Calculated properties

## NbReS$_{2}$Se$_{2}$ (#187)
r²SCAN+D3(BJ) results
unit-cell edge length a: 3.349 Å
c lattice constant: 12.29 Å
mass per unit volume: 6.973 g cm⁻³
mean nearest-neighbor separation: 2.489 Å
shortest Re–X distance (X in the first shell): 2.405 Å
first-shell Re bond distance (max.): 2.405 Å

## Mn6ZnSnC2 (P4/mmm)
PBEsol results
unit-cell edge length a: 3.817 Å
c lattice constant: 7.638 Å
mass per unit volume: 8.025 g cm⁻³
mean nearest-neighbor separation: 2.063 Å
shortest C–X distance (X in the first shell): 1.898 Å
first-shell C bond distance (max.): 1.920 Å

## ruthenium cobalt platinum silicide (RuCoPtSi$_{6}$) (#44), +0.5% biaxial strain in the (100) plane
PBE results
unit-cell edge length a: 3.852 Å
b: 5.955 Å
c lattice constant: 11.58 Å
mass per unit volume: 6.549 g cm⁻³
mean nearest-neighbor separation: 2.363 Å
shortest Ru–X distance (X in the first shell): 2.446 Å

## SbBN$_{2}$ (#59), at 4.5 GPa
rev-vdW-DF2 results
unit-cell edge length a: 2.701 Å
b: 4.680 Å
c lattice constant: 7.013 Å
mass per unit volume: 6.018 g cm⁻³
mean nearest-neighbor separation: 1.636 Å
shortest B–X distance (X in the first shell): 1.469 Å

## copper cobalt indium oxide (CuCo$_{2}$InO$_{4}$) (#12)
PBEsol results
unit-cell edge length a: 12.36 Å
b: 2.843 Å
c lattice constant: 4.878 Å
mass per unit volume: 7.031 g cm⁻³
mean nearest-neighbor separation: 1.941 Å
interaxial angle β in the conventional cell: 96.98 °

## Co-Ag-Al compound CoAgAl (#156), +2.4% biaxial strain in the (0001) plane
PBE results
unit-cell edge length a: 2.873 Å
c lattice constant: 6.282 Å
mass per unit volume: 7.168 g cm⁻³
mean nearest-neighbor separation: 2.543 Å
shortest Ag–X distance (X in the first shell): 2.768 Å
first-shell Ag bond distance (max.): 2.873 Å

## palladium nickel silicide (PdNi$_{3}$Si$_{2}$) (#164)
PBE results
unit-cell edge length a: 3.947 Å
c lattice constant: 5.294 Å
mass per unit volume: 7.874 g cm⁻³
mean nearest-neighbor separation: 2.389 Å

## WMoS$_{3}$Se (#156), -0.8% biaxial strain in the (0001) plane
PBE+D3(BJ) results
unit-cell edge length a: 3.157 Å
c lattice constant: 24.58 Å
mass per unit volume: 7.121 g cm⁻³
mean nearest-neighbor separation: 2.421 Å
shortest W–X distance (X in the first shell): 2.400 Å
first-shell W bond distance (max.): 2.523 Å

## Sn$_{3}$Ge$_{4}$Si$_{3}$ (#8)
r²SCAN results
unit-cell edge length a: 13.75 Å
b: 4.129 Å
c lattice constant: 10.12 Å
mass per unit volume: 4.841 g cm⁻³
mean nearest-neighbor separation: 2.477 Å
interaxial angle β in the conventional cell: 119.3 °

## lanthanum boride (LaB$_{6}$) (#221), at 5 GPa
PBEsol results
unit-cell edge length a: 4.095 Å
mass per unit volume: 4.929 g cm⁻³
mean nearest-neighbor separation: 1.828 Å
shortest La–X distance (X in the first shell): 3.008 Å
first-shell La bond distance (max.): 3.008 Å
volumetric strain: -2.603 %
expt.: LaB6 (cubic, CsCl type, Pm-3m) at ambient pressure: a = 4.153 Å; LaB6 (cubic, Pm-3m) at ambient pressure: density = 4.71 g/cm³ (theoretical density)

## high-temperature tetragonal La$_{2}$CuO$_{4}$, +3.6% biaxial strain in the (110) plane
PBEsol results
unit-cell edge length a: 3.765 Å
c lattice constant: 13.52 Å
mass per unit volume: 7.043 g cm⁻³
mean nearest-neighbor separation: 2.159 Å
shortest Cu–X distance (X in the first shell): 1.882 Å
first-shell Cu bond distance (max.): 1.882 Å
expt.: unstrained La2CuO4 (Cmce): density = 7.03 g/cm³ (single crystal, annealed in N2); unstrained La2CuO4 (tetragonal K2NiF4 type, I4/mmm): a = 3.778, c = 13.093 Å

## MgMnGe$_{2}$O$_{6}$ (#15)
PBE+U results
unit-cell edge length a: 9.850 Å
b: 9.296 Å
c lattice constant: 5.262 Å
interaxial angle β in the conventional cell: 100.4 °

## lithium calcium nitride (Li$_{4}$CaN$_{2}$) (#141), +2.4% biaxial strain in the (001) plane
PBEsol results
unit-cell edge length a: 3.828 Å
c lattice constant: 25.03 Å
mass per unit volume: 1.736 g cm⁻³
mean nearest-neighbor separation: 2.036 Å
shortest Li–X distance (X in the first shell): 1.914 Å
first-shell Li bond distance (max.): 2.172 Å

## Ru-Rh-Pt compound Ru$_{2}$RhPt (#10), at 5 GPa
PBEsol results
unit-cell edge length a: 4.627 Å
b: 2.674 Å
c lattice constant: 4.645 Å
mass per unit volume: 15.31 g cm⁻³
mean nearest-neighbor separation: 2.672 Å
average Pt-site bond length (12 nearest neighbors): 2.677 Å

## MoAsF (#160), +2.25% uniaxial strain along [1-100]
PBE+D3(BJ) results
unit-cell edge length a: 3.079 Å
c lattice constant: 17.91 Å
mass per unit volume: 6.520 g cm⁻³
mean nearest-neighbor separation: 2.302 Å
shortest As–X distance (X in the first shell): 2.530 Å
first-shell As bond distance (max.): 2.549 Å

## Ge$_{2}$Si (#12), at 2 GPa
PBE results
unit-cell edge length a: 13.15 Å
b: 3.972 Å
c lattice constant: 5.607 Å
mass per unit volume: 4.346 g cm⁻³
mean nearest-neighbor separation: 2.391 Å
shortest Si–X distance (X in the first shell): 2.348 Å